Calculated properties

Formula, Case, Method, Remark, Atoms-in-molecules (AIM) charge on C in the ground state [e], Bader charge of C with the core hole (hole charge included) [e], "ΔN_Bader of the adsorbate (core-hole state minus ground state, overestimates charge transfer)"
α-cristobalite SiO2(101) surface with 4.9 single silanol groups per nm², "C atom (in C9H24N3Zr; bonded to 3 H and N; 3.3 Å above the adsorbate-free surface's top heavy atom) of the adsorbed product of the step O-H* + Zr(NEtMe)4 → O-Zr(NEtMe)3* + HNEtMe, θ = 0.61 nm⁻²", r2SCAN on r2SCAN+rVV10 geometries, the product may have lower forms, 0.37, -0.76, 0.10